Computed values

PuSe$_2$I$_2$ (space group P$\bar{1}$, No. 2) | r2SCAN+rVV10 | enthalpy of formation -1.08 eV/atom
Y$_2$CuAl$_3$ (space group Cm, No. 8) | r2SCAN | enthalpy of formation -0.50 eV/atom
Au6In (space group R-3) | r2SCAN | enthalpy of formation -0.01 eV/atom
ScPtZn$_{11}$ (space group C2/m, No. 12) | r2SCAN | enthalpy of formation -0.27 eV/atom
Ni2NbIn (space group Fm-3m) | r2SCAN | enthalpy of formation -0.20 eV/atom
TlMoCl5 (space group P-1) | r2SCAN+U+rVV10 | enthalpy of formation -1.12 eV/atom
ScTiCo4Al2 (space group P4/mmm) | r2SCAN | enthalpy of formation -0.53 eV/atom
SrYIn$_4$O$_8$ (space group R3m, No. 160) | r2SCAN | enthalpy of formation -2.24 eV/atom
Nb$_2$Pd$_9$In (space group P4/mmm, No. 123) | r2SCAN | enthalpy of formation -0.44 eV/atom
Cs$_2$VTe$_2$S (space group C2/m, No. 12) | r2SCAN+rVV10 | enthalpy of formation -1.11 eV/atom
EuNi2 (space group Fd-3m) | r2SCAN | enthalpy of formation -0.15 eV/atom
RbAcTiSe4 (space group P21/m) | r2SCAN+rVV10 | enthalpy of formation -1.76 eV/atom